DFT results

- InAu$_{2}$Sb (P4/mmm): r2SCAN meta-GGA density of states N(E) averaged over approximately E$_{F}$ ± 0.2 eV 0.370 states/eV per atom, average band velocity magnitude at E$_{F}$ 11.14 10⁵ m/s